Task: estimate the PBEsol on HSE06 geometries result for Ge on Al's site next to interstitial H in wurtzite AlN in P63mc (charge -1, spin 1/2, about Cs symmetry, nucleus: Al with 4 N at 1.87 to 1.90 Å, 6.23 Å from the atom with the most spin, mean of 2 alike) (remark: this charge is never the stable one; rough, as it's sensitive to the k-mesh; the isotropic part lacks core polarization).
Answer: isotropic hyperfine parameter a for ²⁷Al 12.0 MHz and b(²⁷Al) = (A_∥ − A_iso)/2 0.13 MHz